First-principles data

DFT (PBE) gives Sr₂IrO₄ (I4/mmm) (at 4.5 GPa) a volumetric strain of -3.046 %.